First-principles data

| Formula | Space group | Case | Theory | Remark | Result |
|---|---|---|---|---|---|
| α-quartz silica | P3221 | F interstitial next to B replacing Si, charge -1, spin 1/2, about C1 symmetry, nucleus: O with 2 Si at 1.66 to 1.84 Å, part of the defect and with the most spin | DD-PBE0 on HSE06 geometries | - | ¹⁷O A_iso -14.3 MHz; uniaxial hyperfine constant b of the oxygen-17 nucleus (A∥ = a + 2b) -89.1 MHz; net unpaired spin inside the atomic Voronoi polyhedron 0.521 electrons |
| monoclinic hafnia | - | F interstitial next to C replacing O, charge 0, spin 1/2, on the O site with 3 Hf at a mean 2.08 Å, about C1 symmetry, nucleus: O with 4 Hf at 2.10 to 2.26 Å, 2.72 Å from the atom with the most spin | r2SCAN on HSE06 geometries | a lower, rearranged state exists; in a test radical the isotropic part was over 25% off the all-electron value | ¹⁷O A_iso -17.9 MHz; uniaxial hyperfine constant b of the oxygen-17 nucleus (A∥ = a + 2b) -3.71 MHz |
| θ-aluminum oxide | - | missing Al atom, charge +2, spin 3/2, on the Al site with 4 O at a mean 1.77 Å, about C1 symmetry, nucleus: O with 3 Al at 1.79 to 1.93 Å, 4.73 Å from the atom with the most spin | DD-PBE0 on HSE06 geometries | a lower, rearranged state exists; the state is in doubt; the ground state is unsure | ¹⁷O A_iso -16.9 MHz; uniaxial hyperfine constant b of the oxygen-17 nucleus (A∥ = a + 2b) -25.4 MHz; eQV_zz/h at the ¹⁷O nucleus -6.55 MHz; net unpaired spin inside the atomic Voronoi polyhedron 0.458 electrons |